Calculated properties

crystal  space group  case  functional  remark  mean electron mass [m_e]  experimental value
SnCa3F2  Cmcm  -  PBEsol  doubtful  0.45  -
In2Zn5S8  I-4m2  uniaxially strained by +1.6% along [110], zero transverse strain  HSE06  -  0.20  -
PbCaK2I6  Fm-3m  cell parameters taken from K2CaPbBr6  r²SCAN  -  0.31  -
Si3CSe8  C2  -  r²SCAN+D3(BJ)  -  0.91  -
ScB4N5  Imm2  -  r²SCAN  doubtful  0.78  -
C5FeSe5  C2/c  -  r²SCAN+rVV10  -  3.08  -
ZnCoAl4O8  F-43m  -  PBEsol  -  2.65  -
CBrN  P4/nmm  -  r²SCAN+D3(BJ)  -  0.73  -
MgCd3ZnS3Se2  P1  P1 order with 47% unlike pairs  r²SCAN  -  0.17  -
In2Si2O7  C2/m  at 3 GPa  MGGAC  -  0.39  -
ZnGa2SSe3  P1  -  PBEsol  -  0.15  -
IrNbPb2O6  Fm-3m  cell parameters taken from Ba2NbIrO6  HSE06  -  0.29  -
Hf2Se5S  Pm  -  r²SCAN+D3(BJ)  doubtful  0.40  -
ZnMg3N2O  P4/mmm  -  PBEsol  -  0.46  -
HgCd3SeS3  Ima2  -  r²SCAN  -  0.09  -
PbN3Br  P2_1/m  -  r²SCAN  -  1.05  -
In2O3  C2/m  4 GPa  PBEsol  -  0.13  In2O3 (Ia-3) at ambient pressure: electron mass = 0.3 m_e (density-of-states)
HgCd4S5  I-4  -  HSE06  -  0.15  -
ScHSSe  Cmc2_1  (010) plane strained biaxially by +3%, remaining dimensions unchanged  r²SCAN+rVV10  -  1.25  -
CdAlPTe  R3m  -  LDA  -  0.08  -
CS2  Cmce  -  HSE06+D3  -  1.42  -
AgNaO2  Pmmm  -  HSE12  -  0.59  -
Sc2MgSiN4  I-42m  cell parameters taken from MgGa2SiN4  r²SCAN  -  0.70  -
K3SiH7  P4/mbm  -  PBEsol  doubtful  1.15  -